{"formula": "Ti-Ta-Sn compound Ti₂TaSn", "sg": "Fm3̄m", "xc": "PBEsol+DMFT", "largest persistent d-electron local moment in the paramagnet [μB]": 0.117, "largest instantaneous d-electron local moment [μB]": 1.646, "quasiparticle mass enhancement 1/Z": 1.138}
{"formula": "RuRh", "sg": "Pmma", "xc": "PBEsol+DMFT", "largest persistent d-electron local moment in the paramagnet [μB]": 0.153, "largest instantaneous d-electron local moment [μB]": 1.614, "quasiparticle mass enhancement 1/Z": 1.219}
{"formula": "Sc-Pt-Rh-Zn compound ScPtRhZn", "sg": "I4̄m2", "xc": "PBEsol+DMFT", "largest persistent d-electron local moment in the paramagnet [μB]": 0.059, "largest instantaneous d-electron local moment [μB]": 1.124, "quasiparticle mass enhancement 1/Z": 1.054}
{"formula": "nickel germanate", "sg": "Fd3̄m", "case": "+1% equibiaxial strain in (001)", "xc": "PBEsol+DMFT", "largest persistent d-electron local moment in the paramagnet [μB]": 1.876, "largest instantaneous d-electron local moment [μB]": 1.909}